Al₃CeNiSi (space group Cm)
functional: DFT (PBEsol)
energy of mixing from CeNiAl4 and CeNiSi4 in the Cmcm structure: -20.74 meV/atom

Al₃Ce₂Ni₂Si₅ (space group Cm)
functional: DFT (r2SCAN)
energy of mixing from CeNiAl4 and CeNiSi4 in the Cmcm structure: -28.07 meV/atom